Computed values

FeNiP (No. 6) was studied in PBEsol, where its net magnetization equals 0.37 μ_B/atom.